DFT results

1. ZnPVO5 [C2/c], neutral phosphorus vacancy, calculated in a cell of 32 atoms: DFT (r2SCAN) net spin moment of the cell 3 μB, largest spin moment on one atom 0.789 μB